Simulation summary

crystalline InGaZnO4 (R3m) at a substitutional Al doping level of 1.4×10²¹/cm³ (Zn-site fraction 11.1%), Ga/Zn layer-ordered crystal, periodic neutral dopants, pristine r2SCAN cell, no SOC by HSE06 on r2SCAN geometries (remark: this method missed its lab check) → calculated host band gap change from the same number of free electrons alone (jellium countercharge, no dopant atoms) -0.130 eV, blue shift of the absorption edge of the undoped host at the same electron concentration in jellium 1.257 eV, electron effective mass from the plasma frequency (undoped host in jellium, same n) 0.443 mₑ, bare plasma frequency ω_p of the dopant-free host with equally many electrons in jellium 2.06 eV
crystalline InGaZnO4 (R3m) at a substitutional Ti doping level of 1.4×10²¹/cm³ (Ga-site fraction 11.1%), Ga/Zn layer-ordered crystal, periodic neutral dopants, pristine r2SCAN cell, no SOC by HSE06 on r2SCAN geometries (remark: this method missed its lab check) → calculated host band gap change from the same number of free electrons alone (jellium countercharge, no dopant atoms) -0.130 eV, blue shift of the absorption edge of the undoped host at the same electron concentration in jellium 1.257 eV, electron effective mass from the plasma frequency (undoped host in jellium, same n) 0.443 mₑ, bare plasma frequency ω_p of the dopant-free host with equally many electrons in jellium 2.06 eV
3C-SiC (F-43m) containing 1.5×10²¹ cm⁻³ of substitutional N_C (3.12% of the C sublattice), neutral dopants arranged periodically, fixed undoped r2SCAN cell, without spin-orbit interaction by HSE06 on r2SCAN geometries (remark: this method missed its lab check) → calculated host band gap change from the same number of free electrons alone (jellium countercharge, no dopant atoms) -0.052 eV, electron effective mass from the plasma frequency (undoped host in jellium, same n) 0.358 mₑ, bare plasma frequency ω_p of the dopant-free host with equally many electrons in jellium 2.41 eV
4H-SiC (P63mc) with Al on 0.781% of the Si sites (3.8×10²⁰ cm⁻³), periodic array of neutral dopants, site beside 4 C (hexagonal), at the undoped r2SCAN lattice, site symmetry 3m, no spin-orbit coupling by LAK on r2SCAN geometries (remark: the same calculation in HSE06 missed its lab check; another form is close in energy, and other methods may prefer it) → calculated hole-induced band gap change in the pristine host (jellium model, equal carrier density) 0.010 eV, optical effective mass m*_opt of the dopant-free host with as many holes and a uniform neutralizing background 1.17 mₑ, unscreened plasmon energy of the undoped host at matched hole density in a homogeneous neutralizing background 0.666 eV